* vacuum-separated ZrO2 (001) slab containing 6 cation layers and constructed from the monoclinic structure (space group P21/c), 2×1 cell with bare faces: 2 Ga substituted for Zr, 1 V_O, 54 Å² cell, dopant layer = 2nd cation layer from the surface: PBEsol on r2SCAN+rVV10 geometries (remark: not checked against measurements; the doped film is only metastable) solution energy per gallium atom from β-Ga2O3, releasing monoclinic ZrO2 0.622 eV per Ga, vacuum-level offset of the doped film minus that of the undoped film (dopant-side face relative to the opposite face) 0.33 eV